Simulation summary

compound & case & method & remark & in-plane IR intensity per cell (x + y) [km/mol] \\
\hline
a-SiO$_{2}$ (4.1 OH/nm²) & band of the torsion of OH bonded to Si (one mode per cell) at the reacting site before the step O-H* + SiMe3(OEt) → O-SiMe2(OEt)* + CH4, 1.5 nm² cell & DFT-PBEsol & not checked against measurements; one small patch, and a learned potential made the glass; less sure, as it couples to atoms that were held; rough, from few k-points & 6.9 \\